Calculated properties

third intermediate in the aqueous cleavage of the Si-N bond of Si(NH2)F2-N(SiH3)2 (a cluster model of silicon nitride) by HO2⁻ (keeping its O-O bond), 3 further explicit waters, etchant at 1 mol/L, associative path; at this point: adduct by B3LYP-D4/C-PCM => Si-N distance (bond to the leaving group) 1.804 Å
the third transition state in the aqueous cleavage of the Si-N bond of SiF3-N(SiH3)2 (a cluster model of silicon nitride) by H3PO4, 6 further explicit waters, etchant at 1 mol/L, associative path; at this point: Si-N breaks by B3LYP-D4/C-PCM => Si-N distance (bond to the leaving group) 2.435 Å, magnitude of the imaginary frequency 198 cm-1
transition state 3 of the Si(CH₃)₂(NH₂)-NHSiH₃ + H₂PO₄⁻ reaction in water (Si–N scission pathway, cluster model of SiCN), 3 further explicit waters, etchant at 1 mol/L, associative path; at this point: Si-N breaks by B3LYP-D4/C-PCM => Si-N distance (bond to the leaving group) 2.677 Å, magnitude of the imaginary frequency 47 cm-1
first intermediate in the aqueous cleavage of the Si-N bond of SiCl(OH)2-NHSiH3 (a cluster model of nitride with leftover Cl) by HF with H3PO4, 3 further explicit waters, etchant at 1 mol/L, its parts already together, associative path; at this point: adduct by B3LYP-D4/C-PCM => Si-N distance (bond to the leaving group) 1.758 Å
third intermediate, NH₃-assisted aqueous hydrolysis of Si-N in Si(NH₂)₂F-N(SiH₃)₂ (Si₃N₄ cluster), 3 further explicit waters, etchant at 1 mol/L, associative path; at this point: adduct by B3LYP-D4/C-PCM => Si-N distance (bond to the leaving group) 1.765 Å, Si-O distance (new bond) 1.669 Å, angle between the new bond and the bond to the leaving group 114 degrees
fourth intermediate in the aqueous cleavage of the Si-N bond of Si(NH2)2(OH)-NHSiH3 (a cluster model of silicon nitride) by H3PO4, 6 further explicit waters, etchant at 1 mol/L, associative path; at this point: adduct by B3LYP-D4/C-PCM => Si-N distance (bond to the leaving group) 1.822 Å
first intermediate of the wet-etch step in which aqueous H₃PO₄ breaks the Si-N bond of the silicon nitride cluster SiF₃-N(SiH₃)₂, 4 further explicit waters, etchant at 1 mol/L, associative path; at this point: adduct by B3LYP-D4/C-PCM => Si-N distance (bond to the leaving group) 1.729 Å, Si-O distance (new bond) 1.702 Å, angle between the new bond and the bond to the leaving group 123 degrees
TS2 of aqueous Si-N scission by H₂F₃⁻ (silicon nitride modeled as the cluster Si(NH₂)F₂-N(SiH₃)₂), 3 further explicit waters, etchant at 1 mol/L, associative path; at this point: 2 H transfers by B3LYP-D4/C-PCM => Si-N distance (bond to the leaving group) 1.743 Å, magnitude of the imaginary frequency 207 cm-1
Int-2 in the acidic hydrolytic breaking of the silicon–nitrogen bond of SiF₃–NHSiH₃ (cluster model for silicon nitride) with aqueous H₃O⁺, 2 further explicit waters, etchant at 1 mol/L, associative path; at this point: adduct by B3LYP-D4/C-PCM => Si-N distance (bond to the leaving group) 1.944 Å, Si-O distance (new bond) 1.689 Å, angle between the new bond and the bond to the leaving group 89 degrees
first intermediate in the aqueous cleavage of the Si-N bond of Si(NHSiH3)F2-NHSiH3 (a cluster model of silicon nitride) by HF with HCl, 3 further explicit waters, etchant at 1 mol/L, its parts already together, associative path; at this point: adduct by B3LYP-D4/C-PCM => Si-N distance (bond to the leaving group) 1.858 Å
first intermediate in the aqueous cleavage of the Si-N bond of Si(CH3)(NH2)2-NHSiH3 (a cluster model of SiCN) by HO2⁻ (keeping its O-O bond), 3 further explicit waters, etchant at 1 mol/L, associative path; at this point: adduct by B3LYP-D4/C-PCM => Si-N distance (bond to the leaving group) 1.759 Å, Si-O distance (new bond) 2.017 Å, angle between the new bond and the bond to the leaving group 86 degrees
the second transition state in the aqueous cleavage of the Si-N bond of SiF3-N(SiH3)2 (a cluster model of silicon nitride) by OH⁻, 6 further explicit waters, etchant at 1 mol/L, associative path; at this point: Si-O forms by B3LYP-D4/C-PCM => Si-N distance (bond to the leaving group) 1.780 Å, magnitude of the imaginary frequency 90 cm-1, Si-O distance (forming bond) 2.420 Å, angle between the forming bond and the bond to the leaving group 176 degrees